First-principles data

Compound	Symmetry	System	Theory	Remark	Maximum zone-center phonon frequency (no LO-TO splitting) [cm⁻¹]
intermetallic Sc2Ru3Ga	Cmmm	-	HSE06 hybrid DFT	without LO-TO splitting	271
ScSbO4	Cmmm	-	DFT-LDA	without LO-TO splitting	767
magnesium telluride (MgTe)	P4_2/mnm	-	DFT (PBEsol)	without LO-TO splitting	273
MoPt2-type Pt2V	Immm	biaxial ε_∥ = -0.75%, (010) plane	HSEsol	without LO-TO splitting	249
intermetallic NiCu2	C2/m	-	DFT (PBEsol)	without LO-TO splitting	282
ordered In0.25Ga0.75Se0.875S0.125	P3m1	biaxial ε_∥ = -0.5%, (0001) plane	r2SCAN+D3(BJ)	without LO-TO splitting	322
Fe2Ga	I4/mcm	-	SevenNet-l3i5 (machine-learned potential)	without LO-TO splitting	374
titanium tantalum carbide TiTa2C3	Immm	fixed HfTa2C3 cell	r2SCAN meta-GGA	without LO-TO splitting	621